r²SCAN+rVV10 run on phosphosilicate glass with one P to eight Si (modelled as Si32P4O74), reaction P-O + NH3 → P-NH2 + H-O of one molecule with one P-O bond, at one 1.57 Å bond picked as typical, with the attacked P bonded to 4 O, and the leaving O to 1 P and 1 Si at an angle of 134° to the bond, in the product (remark: the glass is a bond-switching model; other bonds change too) finished: net Bader charge of the phosphorus atom under attack = 3.75 e, Bader effective charge of the departing O atom = -1.44 e, partial charge (Bader) on the molecule's N = -1.71 e, Bader charge of the transferred hydrogen = 0.63 e
r²SCAN+rVV10 run on borophosphosilicate glass with three B and two P to 14 Si (modelled as Si28B6P4O75), reaction P-O + H2 → P-H + H-O of one molecule with one P-O bond, at one 1.57 Å bond picked as typical, with the attacked P bonded to 4 O, and the leaving O to 1 P and 1 Si at an angle of 128° to the bond, with the molecule beside it, before it reacts (remark: the glass is a bond-switching model) finished: net Bader charge of the phosphorus atom under attack = 3.76 e, Bader effective charge of the departing O atom = -1.60 e, partial charge (Bader) on the attacking H of the molecule = -0.02 e, Bader charge of the transferred hydrogen = 0.03 e